Calculations on Mn4GeS8 [R-3m, rhombohedral] with DFT-PBEsol yield a density of states within about 0.4 eV of the Fermi energy of 0.486 states/eV per atom, a spin polarization around the Fermi energy of -47.83 % and a maximum atom-resolved spin moment of 3.142 Bohr magnetons.

With DFT-PBEsol, we obtain for CsTlTe [P3m1] a bulk modulus B0 of 15 GPa.